Computed values

- wurtzite GaN [P63mc], Be on Ga's site next to Mn on Ga's site, charge -1, spin 2, about Cs symmetry, nucleus: Ga with 4 N at 1.94 to 1.97 Å, 3.1 Å from the atom with the most spin, mean of 2 alike: PBEsol on HSE06 geometries (remark: the isotropic part lacks core polarization) ⁶⁹Ga isotropic hyperfine coupling 26.7 MHz, ⁶⁹Ga anisotropic hyperfine parameter b (A∥ = a + 2b) 1.24 MHz